formula & case & theory & remark & ²⁹Si a_iso [MHz] & anisotropic HF interaction constant b for ²⁹Si (defined by A∥ = a + 2b) [MHz] \\
\hline
3C-silicon carbide & iron at the silicon position, 3C polytype, charge +1, spin 1/2, about D2d symmetry, nucleus: Si with 4 C at 1.88 to 1.89 Å, 4.36 Å from the atom with the most spin, mean of 2 alike & PBEsol on HSE06 geometries & the ground state is unsure; may be spin-contaminated; not a gapped ground state in this method; the isotropic part lacks core polarization & -0.34 & -0.20 \\